{"compound": "In₂Al₂AsBi₃", "space_group": "P3m1", "method": "rev-vdW-DF2", "remark": "doubtful: it includes the strain energy of another functional's geometry", "ΔEf [eV per atom]": 0.0}
{"compound": "Rb₂BaSnI₆", "space_group": "R3", "method": "PBEsol", "CBM effective mass [m_e]": 0.69}